Q: What does harmonic transition-state theory on RPBE//rev-vdW-DF2 give for acac release from adsorbed SiH<sub>3</sub>OC(CH<sub>3</sub>)(CHC(CH<sub>3</sub>)(O)) to give adsorbed acac and adsorbed SiH<sub>3</sub> on Ni/Si-terminated NiSi(010) (axes b < a < c) (acac: acetylacetonate) (remark: a pose with a barely broken bond is lower)?
A: The log10 of the backward rate constant in s⁻¹ (300 °C, per site at unit coverages) is 2.8.

Q: What does r²SCAN on r²SCAN+rVV10 geometries give for a freestanding ZrO<sub>2</sub> membrane with (111) faces and 6 cation layers, derived from the polar oIII polymorph (Pca2_1) (polar c axis, 1 OH⁻ and 1 H⁺ on the positive and negative faces respectively, doping 2 Al_Zr and 1 O vacancy per 46 Å², dopants in the slab center) (remark: not checked against measurements)?
A: The solution energy (taking up corundum and giving off monoclinic ZrO2) is 1.240 eV per Al.

Task: estimate the r²SCAN on HSE06 geometries result for the N-N pair (N<sub>O</sub>–N<sub>O</sub>) in hexagonal germanium(IV) oxide (charge +1, spin 1/2, about C1 symmetry, nucleus: Ge with 3 O at 1.71 to 1.74 Å and 1 N at 1.92 Å, 2.72 Å from the atom with the most spin).
Answer: quadrupole coupling eQVzz/h of ⁷³Ge -34.6 MHz and net spin on the atom (in its Voronoi cell) 0.001 electrons

Task: estimate the LAK on r²SCAN geometries result for an O atom (bonded to 3 In; 1.47 Å from the defect) at interstitial H (charge -1; as a hydroxyl; nearest metals In at 2.3 Å, In at 2.4 Å, In at 2.7 Å, In at 2.9 Å and In at 2.9 Å) in non-crystalline In-Ga oxide of metal composition In:Ga = 3:1 (remark: such values missed their lab check; a learned potential made the glass; metals trap two of the electrons, and in HSE06 such forms are almost never as stable as charge +1).
Answer: quadrupole coupling C_Q of ¹⁷O 5.16 MHz

Q: What does HSE06 give for the Y-C pair (Y<sub>Hf</sub>–C<sub>O</sub>) in ferroelectric orthorhombic hafnium(IV) oxide (charge 0, spin 1/2, on the O site with 4 Hf at a mean 2.18 Å, about C1 symmetry, nucleus: Hf with 6 O at 2.03 to 2.23 Å and 1 C at 2.21 Å, 2.21 Å from the atom with the most spin) (remark: the electron may be partly the host's own)?
A: The net spin on the atom (in its Voronoi cell) is -0.002 electrons and the net d spin on the atom (in its PAW sphere) is -0.004 electrons.

Q: What does HSE06 give for Al-site C (C<sub>Al</sub>) in ordered Ga<sub>0.125</sub>Al<sub>0.875</sub>N [Cm, No. 8] (chemically ordered alloy, 4b site, 4 N neighbors, mean bond length 1.89 Å)?
A: The distance from the C atom to its nearest neighbour, N (charge -3) is 1.29 Å and the displacement of the C atom from the lattice site (charge -3) is 1.80 Å.

Task: estimate the RPBE//rev-vdW-DF2 result for the surface reaction Pt(CH<sub>2</sub>CHCH<sub>2</sub>)(ads) + H(ads) → Pt(ads) + CH<sub>3</sub>CHCH<sub>2</sub>(ads) on Pt(111) (remark: this method puts whole depositions too far uphill).
Answer: reaction energy (each species adsorbed separately) 0.49 eV

Task: estimate the LDA result for a rutile cell of 16 TiO<sub>2</sub> formula units in which 1 Ga and 1 Sb occupy Ti sites (lowest-energy configuration found, zero stress, Fmm2, ideal rutile axes a ≤ b, single domain at 0 K, clamped strain) (remark: the same calculation in r2SCAN+rVV10 missed its lab check; the cell is polar, so this may be a frozen ferroelectric's response; undoped rutile TiO2 comes out much too soft).
Answer: permittivity between fields of ±1 MV/cm (along b) 143, polarization induced by 1 MV/cm (along b) 12.56 μC/cm² and energy density stored at 1 MV/cm (along b) 5.70 J/cm³

Task: estimate the r²SCAN+rVV10//rev-vdW-DF2 result for MoO<sub>2</sub>Br<sub>2</sub> adsorbed on the Mo(321) surface precovered with 7.2 × 10^14 CH<sub>3</sub>/cm² (in-plane cell area 1.11 nm²) (remark: the same calculation in rev-vdW-DF2 missed its lab check on clean surfaces; the layer rearranges into a higher form than its reference, and a lower one may exist; an adsorbed state may be short-lived; it may split as it lands; the search may have missed a lower arrangement of the layer).
Answer: change in adsorption energy from the clean surface (positive if weaker) 2.96 eV

Task: estimate the r²SCAN molecular dynamics result for the recoil ejection of CuCl from the surface of initially bare Cu(100), then modified (added Cl: 1.0 per nm²) (kick along the outward normal to the group CuCl as a whole with ligands that it shared with its neighbours, which has 8 Cu-Cu and 3 Cl-Cu bonds to the surface and whose Cu lies 1.67 Å below the highest atom, 1.01 nm² cell at 0 K) (remark: this method missed its lab check on differences between elements' cohesive energies; the threshold for a recoil of one of its atoms alone could be quite different).
Answer: threshold recoil energy 4.97 eV and ratio of the threshold recoil energy to the frozen-atom removal energy 0.97

Task: estimate the RPBE-D3//r²SCAN+rVV10 result for PH<sub>3</sub>/Ge(111)-(2×2) adatom/rest-atom reconstruction (bare) (molecular adsorbate, areal density 0.60 nm⁻²) (remark: the same calculation in r2SCAN+rVV10 missed its lab check).
Answer: adsorption energy (negative if bound) -0.28 eV

Task: estimate the r²SCAN+rVV10 result for the reaction Zr* + N2H4(g) → Zr(N2H4)* at a top Zr atom (originally bonded to 6 F) on β-ZrF<sub>4</sub> (100) surface (surface area of 1.54 nm² per cell) (remark: not checked against measurements; a state may be metastable).
Answer: reaction energy of the ligand's uptake -1.98 eV

Task: estimate the LDA result for perovskite-type CaTiO<sub>3</sub> in which neodymium replaces 1 of the calcium atoms and aluminum replaces 1 of the titanium atoms in 8 formula units (single quasi-random supercell, zero stress) (remark: not checked against measurements; the perovskite cell's tilts and polarity may come from its cation order).
Answer: energy relative to 0.875 perovskite CaTiO3 + 0.125 perovskite NdAlO3 24.0 meV per formula unit

Task: estimate the r2SCAN result for an O atom (bonded to 1 In, 1 Ga and 1 Zn; 3.17 Å from the defect) at an O vacancy holding one H (charge +1; as H on metal; the missing O was bonded to 2 In, 1 Ga and 1 Zn; nearest metals Ga at 1.6 Å, Zn at 2.1 Å, In at 2.4 Å, In at 2.5 Å and Ga at 3.2 Å) in amorphous In-Ga-Zn-O (In:Ga:Zn = 4:1:1) (remark: not checked against measurements; a learned potential made the glass; without the cell's charged background, about 0.2 eV higher per unit of positive charge; with the core hole its sign may differ).
Answer: initial-state O 1s binding-energy shift (relative to its element's mean in the defect-free film) -0.22 eV and initial-state O 1s binding-energy shift (relative to the same atom without the defect) -0.07 eV

Task: estimate the HSE06 on r²SCAN geometries result for an O atom (bonded to 2 Ga and 1 Zn; 3.00 Å from the defect) at an O vacancy with one H 2.1 Å away (charge -1; as H on metal; the missing O was bonded to 3 Ga; the metals nearest to the vacant site are Ga at 1.5 Å, Ga at 1.7 Å, Ga at 2.5 Å, Ga at 3.5 Å and Zn at 3.5 Å) in non-crystalline Ga-Zn oxide of metal composition Ga:Zn = 5:1 (remark: such values missed their lab check; a learned potential made the glass; metals trap two of the electrons).
Answer: quadrupole coupling C_Q of ¹⁷O 2.48 MHz

Task: estimate the DD-r²SCAN result for the vacancy-Hf pair (Va<sub>N</sub>–Hf<sub>Si</sub>) in β-trisilicon tetranitride [P6<sub>3</sub>/m, No. 176] (nitrogen site having 3 silicon neighbours, mean distance 1.73 Å, excess of spin-up over spin-down worth 1 μB at charge +2 and 0 μB at charge +1) (remark: one charge is never the lowest (negative U)).
Answer: transition level above valence band (+2/+1) 0.76 eV and transition level below conduction band (+2/+1) 6.19 eV

Task: estimate the PBEsol result for monoclinic (P21/c) HfO2 with Al on 3.12% of the cation sites and H on 1.56% of the anion sites (stress-free, one quasi-random Hf31AlO63H cell) (remark: not checked against measurements).
Answer: mean optical permittivity 4.91

Q: What does HSE06 + one-dimensional multiphonon theory give for the H-vacancy pair (H<sub>i</sub>–Va<sub>Ga</sub>) in monoclinic gallium sesquioxide (Ga site type: 4 × O at mean 1.84 Å, spin polarization 1 μB at q = -1 and 0 μB at q = -2, metastable minimum used for q = -1) (remark: the carrier changes its orbital on the way; such values missed their lab check badly, and real capture can be far faster)?
A: The direct multiphonon capture cross-section at 300 K (electron capture at charge -1) is 1.6e-20 cm², the direct multiphonon capture cross-section at 150 K (electron capture at charge -1) is 7.5e-22 cm², the direct multiphonon capture cross-section at 450 K (electron capture at charge -1) is 1.3e-19 cm², the direct multiphonon capture coefficient at 300 K (electron capture at charge -1) is 3.5e-13 cm³/s and the activation energy of the capture cross-section near 300 K (electron capture at charge -1) is 0.13 eV.

Task: estimate the RPBE ΔSCF on r²SCAN+rVV10 geometries result for a surface N atom (bonded to H and 3 Ti, and to Al of the adsorbate; 0.2 Å above the adsorbate-free surface's top heavy atom) beside the adsorbed product of the step N-H* + AlCl3 → N-AlCl2* + HCl on fully NH-covered TiN(111), with NH on the N sites that continue the bulk lattice (adsorbed at a surface density of 1.08 × 10¹⁴ per cm²) (remark: its lab check passed, but had no case like this; an idealized termination; the product may have lower forms).
Answer: core-level N 1s binding energy (from the Fermi level, calibrated to one measured line) 397.20 eV and core-level N 1s binding-energy shift (relative to the substrate's own line) -0.02 eV

Task: estimate the ωB97M-V/SMD//B3LYP-D4 result for the Si-O acid hydrolysis step in wet etching of Hf silicate with aqueous H<sub>3</sub>O⁺ (cluster model SiF<sub>3</sub>-OHf(OH)<sub>3</sub>) (with 3 extra explicit water molecules and 1 M etchant, via an associative route) (remark: this method missed its lab check; includes the metal's uptake of water; the metal may hold too few waters; forms with a further bridge, which can be much lower, were left out).
Answer: Gibbs energy of the product complex relative to the separated reactants (25 °C) -41.1 kJ/mol

Q: What does binary-encounter-Bethe (BEB) theory on G0W0 levels//ωB97X-D3(BJ) give for gaseous InCl(OH2) (name: aquachloroindium) (remark: not checked against measurements)?
A: The electron-impact ionization rate coefficient (Maxwellian electrons, kT = 2 eV) is 4.5e-16 m³/s, the electron-impact ionization rate coefficient (Maxwellian electrons, kT = 3 eV) is 3.2e-15 m³/s, the electron-impact ionization rate coefficient (Maxwellian electrons, kT = 5 eV) is 1.8e-14 m³/s and the electron-impact ionization rate coefficient (Maxwellian electrons, kT = 10 eV) is 8.3e-14 m³/s.

Q: What does RPBE//rev-vdW-DF2 give for AlH(CH<sub>3</sub>)/Al-terminated RuAl(100) with an F precoverage of 13.0 nm⁻² (in-plane cell area 1.07 nm²) (remark: the same calculation in rev-vdW-DF2 missed its lab check on clean surfaces; a bond is so stretched that an adsorbate may be little more than its pieces; the layer rearranges into a higher form than its reference, and a lower one may exist; it binds differently on the clean surface)?
A: The change in adsorption energy from the clean surface (positive if weaker) is -2.64 eV.

Q: What does r²SCAN-D4/SMD//B3LYP-D4 give for the aqueous oxidation of the Si-Ge bond of Si(GeH3)(SiH3)(OH)-GeH3 (a cluster model of SiGe) by peracetic acid (3 further explicit waters, etchant at 1 mol/L, multistep oxidation) (remark: this method missed its lab check; the change with temperature is unreliable; ωB97M-V's barriers for Ge and SiGe are far above those from measured etch rates)?
A: The log10 of the Eyring rate per bond in s⁻¹ (80 °C, 1 mol/L of etchant) is 1.7.

Q: What does DD-PBE0 give for the chlorine-on-oxygen substitutional defect in amorphous indium-gallium-zinc oxide (In:Ga:Zn molar ratio of 1:1:2) (O site, original bond lengths 1.90 Å (Ga), 2.08 Å (Zn), 2.09 Å (In), 2.25 Å (Zn)) (remark: a learned potential made the glass; not checked against measurements; one site in one model; a lower form exists; includes a lasting rearrangement of the glass)?
A: The Fermi level, counted upwards from the conduction band minimum, at which the ion takes two electrons and parts into a neutral O vacancy and a distant ion (charge +1) is -0.42 eV.

Q: What does DD-RSH-CAM give for a Co interstitial defect (Co<sub>i</sub>) in ordered Hf<sub>0.5</sub>Zr<sub>0.5</sub>O<sub>2</sub> [P2<sub>1</sub>, No. 4] (chemically ordered alloy) (remark: a lower state may be missing; this method missed its lab check on levels)?
A: The zero phonon line (hole capture at charge +1) is 4.43 eV, the relaxation energy (hole capture at charge +1) is 1.13 eV, the mean phonon energy (hole capture at charge +1) is 64 meV, the lower bound on the Huang Rhys factor (hole capture at charge +1) is 17.5, the classical barrier to nonradiative capture (hole capture at charge +1) is 2.42 eV and the emission peak if radiative (hole capture at charge +1) is 3.30 eV.

Task: estimate the r2SCAN result for an O atom (bonded to 2 In, 1 Ga and 1 Zn at 1.91 to 2.37 Å) in amorphous In-Ga-Zn-O (In:Ga:Zn = 3:2:1) (no defects, quench #7) (remark: such values missed their lab check; a learned potential made the glass).
Answer: quadrupole coupling C_Q of ¹⁷O -3.11 MHz and field-gradient asymmetry η 0.76

Q: What does LAK on r²SCAN geometries give for ZnTe (F-43m) with 6.25% of the Te atoms replaced by Sb (1.1×10²¹ cm⁻³) (ordered doping with neutral centers, lattice parameters constrained to undoped r2SCAN+rVV10 values, excluding spin-orbit coupling) (remark: not checked against measurements)?
A: The spectral weight kept by the unfolded band (at the Fermi surface) is 65 %, the share of the band on Sb (at the Fermi surface) is 21 % and the share of the band on the replaced atom before doping (at the Fermi surface) is 5.1 %.

Q: What does HSE06 on r²SCAN geometries give for an H atom (of a hydroxyl; nearest O at 0.989 and 1.76 Å; its O has Ga at 1.92 Å (which has 4 O), In at 2.15 Å (6 O)) at an O vacancy holding two H (charge +2; as one H on metal and a hydroxyl; the missing O was bonded to 1 In, 1 Ga and 1 Zn; nearest metals Ga at 1.7 Å, In at 2.3 Å, Zn at 2.4 Å, In at 3.3 Å and Zn at 3.4 Å) in amorphous In-Ga-Zn-O (In:Ga:Zn = 2:1:2) (remark: such values missed their lab check, which had only other elements; a learned potential made the glass)?
A: The quadrupole coupling C_Q of ²H is 0.220 MHz and the field-gradient asymmetry η is 0.09.

Q: What does r2SCAN give for Al-site Rh (Rh<sub>Al</sub>) in ordered Ga<sub>0.875</sub>Al<sub>0.125</sub>As [F-43m, No. 216] (chemically ordered alloy) (remark: the spin is unsure)?
A: The unpaired electrons (charge +2) is 0.0, the unpaired electrons (charge -2) is 2 and the local moment on the Rh atom (charge -2, in its PAW sphere) is 0.97 μB.

Q: What does DD-PBE0 on HSE06 geometries give for the Sc-Be pair (Sc<sub>Si</sub>–Be<sub>Si</sub>) in 4H-carborundum [P6<sub>3</sub>mc, No. 186] (4H polytype, charge 0, spin 1/2, on the quasi-cubic site of Si and the quasi-cubic site of Si, about C1 symmetry, nucleus: C with 4 Si at 1.88 to 1.89 Å, 2.88 Å from the atom with the most spin)?
A: The isotropic ¹³C hyperfine coupling a is 11.8 MHz, the axial ¹³C hyperfine coupling b (A∥ = a + 2b) is 3.72 MHz and the net spin on the atom (in its Voronoi cell) is 0.034 electrons.

Task: estimate the HSE06 result for Ge-site Ni (Ni<sub>Ge</sub>) in cristobalite-like germanium(IV) selenide [I-42d, No. 122] (remark: a further charge may be stable; this method missed its lab check).
Answer: lowest stable charge -2 e

Q: What does r²SCAN+rVV10 give for the reaction Ta-O + HBr → Ta-Br + H-O of one molecule with one Ta-O bond in a-Ta<sub>2</sub>O<sub>5</sub> (one representative site, d(Ta–O) = 1.93 Å, ∠Ta–O–Ta = 135°, attacked Ta bound to 5 O, leaving O to 2 Ta) (remark: this method missed its lab check on reaction energies; a learned potential made the glass; other bonds change too; the search is unsure in glasses with a metal; the molecule falls apart with next to no barrier; the attacked bond doesn't fully break; includes a lasting rearrangement of the glass)?
A: The free energy of reaction (each gas at 1 bar, 25 °C) is 2.18 eV, the free energy of reaction (each gas at 1 bar, 400 °C) is 2.78 eV and the free energy of reaction (each gas at 1 bar, 900 °C) is 3.55 eV.